Calculated properties

Formula & Symmetry & Functional & Bulk modulus B [GPa] & experiment \\
\hline
CoNi2Cu3Al6 & Pm & r2SCAN & 157 & - \\
NbC & P63/mmc & r2SCAN & 310 & NbC (Fm-3m): bulk modulus = 296 GPa \\
Er2CuO4 & I4/mmm & SevenNet-l3i5 (machine-learned potential) & 158 & - \\
TaZrW2C4 & P2/m, no. 10 & r2SCAN & 332 & - \\